Simulation summary

r2SCAN+rVV10 predicts that SnMg4S3Te2 (R3m, #160) has a density of 4.273 g/cm³, a mean distance to the nearest neighbour of 2.734 Å, a lattice constant a of 3.942 Å, a lattice constant c of 49.15 Å and a mean distance from the Mg site to its 6 nearest neighbours of 2.763 Å.

hybrid DFT (HSE06) predicts that TiSiC2 (R3m) (remark: doubtful: it includes the strain energy of another functional's geometry) has an energy of formation of 0.41 eV/atom.

DFT (r2SCAN) gives Ir5CuAl4 (P4/mmm) (-1.5% biaxial strain in the (001) plane) a density of states within about 0.2 eV of the Fermi level of 0.241 states/eV per atom, an energy relative to the unstrained cell of 8.471 meV/atom and a mean in-plane stress, positive in tension of -6.810 GPa.

DFT-PBEsol gives AlCoSc2 (P4/mmm, #123) (in the Sc2CoIn lattice) a mean distance to the nearest neighbour of 2.809 Å and a mean distance from the Al site to its 14 nearest neighbours of 3.180 Å.

DFT-PBEsol gives Mn2STe (Pmc21, #26) a lowest optical phonon at the zone centre (negative if imaginary) of 36.67 cm⁻¹.

DFT-PBEsol gives Ni6Pd (R-3m, #166) (in the FeNi6 lattice) a net moment of 0.55 μB/atom.

DFT (LDA) gives C7H6BrN3O4S2 (P1) (remark: doubtful) a hole mass (harmonic mean over directions) of 4.992 m_e.

BLYP gives IrFeNb4Ta2 (Pm, #6) a density of states within about 0.2 eV of the Fermi level of 0.693 states/eV per atom.

DFT (r2SCAN) predicts that Co3FePdNi3 (P4mm) (remark: doubtful: the cell isn't fully relaxed) has a volume of 11.5 Å³/atom.

rev-vdW-DF2 gives Mo3TiS6Te2 (P3m1, #156) (biaxially strained by +1.6% in the (0001) plane) a density of states within about 0.4 eV of the Fermi level of 0.253 states/eV per atom, an energy relative to the unstrained cell of 6.242 meV/atom and a mean in-plane stress, positive in tension of 3.240 GPa.

DFT-PBEsol gives SnHg5STeSe4 (Cm, #8) a density of states within about 0.4 eV of the Fermi level of 0.281 states/eV per atom.

DFT (r2SCAN) gives Na5InF8 (I-4) a theoretical smallest direct gap of 5.530 eV.

WC predicts that Tl2ZnF4 (I4/mmm) (remark: doubtful: it includes the strain energy of another functional's geometry) has an energy of formation of -1.93 eV/atom.

MACE-MPA-0 (machine-learned potential) predicts that ZnSrC2O6 (R-3, #148) has an energy of formation of -2.01 eV/atom.

DFT-PBEsol gives Co4Rh (I4/m) a net moment of 1.49 μB/atom.

r2SCAN-L gives Li5NiTi2 (I4/mmm, #139) (in the Ti2NiZn5 lattice) a density of states within about 0.2 eV of the Fermi level of 0.988 states/eV per atom.